Computed values

formula, space group, system, theory, result
orthorhombic Ca2LaIr, Amm2, -, r2SCAN+rVV10, exfoliation energy 60.4 meV/Å²; exfoliation energy 248 meV/atom; layer states at Fermi level 0.62 per eV per atom; layer step in vacuum level 0.08 eV; layer thickness between outermost nuclei 5.23 Å
tetragonal uranium diarsenide (UAs2), P4/nmm, "(100)-oriented surface, top layer UAs2, then UAs2", r2SCAN meta-GGA, outer atoms move out from slab middle (U) -0.24 Å